DFT results

- the reaction cyclo[C(CH2CH3)(O)CHCHCHCHCH]* → PhEt* + O* on Mo(321), PhEt: ethylbenzene: harmonic transition-state theory on optB88-vdW//rev-vdW-DF2 (remark: the same calculation in rev-vdW-DF2 missed its lab check on barriers) lg(k_fwd/s⁻¹) at 200 °C 10.6, lg(k_fwd/s⁻¹) at 300 °C 11.0, lg(k_fwd/s⁻¹) at 400 °C 11.2, log10(k_rev/s⁻¹) at 300 °C, per site at unit coverages -2.9
- the reaction CHCHCHCHCCHC* → CCHCHCHCCHC* + H* on Ru(10-11): harmonic transition-state theory on r2SCAN+rVV10//rev-vdW-DF2 (remark: the same calculation in rev-vdW-DF2 missed its lab check on barriers) lg(k_fwd/s⁻¹) at 200 °C 12.4, lg(k_fwd/s⁻¹) at 300 °C 12.6, lg(k_fwd/s⁻¹) at 400 °C 12.7, log10(k_rev/s⁻¹) at 300 °C, per site at unit coverages 4.8